First-principles data

formula	space group	case	functional	result	experimental value
Zn₂Mn₃O₈	C2/m, #12	-	PBE0	largest local magnetic moment (spin contribution) 2.985 μB	-
Cs₃CuO	P6₃/mmc, #194	uniaxially strained by -0.5% along [11̄00]	PBE+D3(BJ)	mean atomic volume 37.1 Å³ per atom	-
CdMg₃S₄	P3m1, #156	-	DFT-PBE	D_calc 2.732 g/cm^3; average nearest-neighbour interatomic distance 2.478 Å; lattice parameter along the a axis 4.081 Å; c-axis length 13.21 Å; average nearest-neighbor distance at the 4-coordinate Mg site 2.476 Å	-
In2Ga6Se5S3	P3m1	-2.25% biaxial strain in the (0001) plane	PET-OMat-S+D3(BJ) (machine-learned potential)	mean atomic volume 23.7 Å³ per atom	-
Au₂AgSn	P6̄m2, #187	(0001) biaxial strain, ε_∥ = +1.6%, ε_⊥ = 0	DFT (r2SCAN)	electronic DOS in a window of about ±0.2 eV centered on the Fermi energy 0.509 states/eV per atom; avg. Fermi velocity v_F 7.573 10⁵ m/s; elastic strain energy 5.893 meV per atom; average in-plane stress (tensile positive) 2.640 GPa	-
RbCoAlF₆	Imma, #74	-	PBE+U	lattice parameter along the a axis 7.146 Å; cell length b 7.255 Å; c-axis length 10.24 Å	-
Hg₂AsF	R3m, #160	-	PBE+D3(BJ)	computed bandgap energy 0.00 eV	-
In₃P₂As	Pmm2, #25	-	mBJ	reciprocal of the direction-averaged inverse hole effective mass 0.219 m0	-
Ag₇In₅	Imm2, #44	-	PET-OMat-S (machine-learned potential)	frequency of the lowest Γ-point optical mode (negative values denote imaginary frequencies) 20.51 1/cm	-
TiNb₃O₈	Immm, #71	(001) biaxial strain, ε_∥ = -3%, ε_⊥ = 0	DFT-PBEsol	electronic DOS in a window of about ±0.4 eV centered on the Fermi energy 0.417 states/eV per atom; elastic strain energy 41.34 meV per atom; average in-plane stress (tensile positive) -20.67 GPa	-
GaAl₃P₃As	R3m, #160	+3% strain along [0001], no Poisson relaxation	DFT-PBEsol	average nearest-neighbour interatomic distance 2.402 Å; shortest bond length from P to its first coordination sphere 2.394 Å; longest P–X distance (X = first-shell neighbor) 2.414 Å	-
beta-silicon carbide	-	-	HSE06@PBE	computed bandgap energy 2.29 eV	band gap = 2.36 eV (3C, 298 K)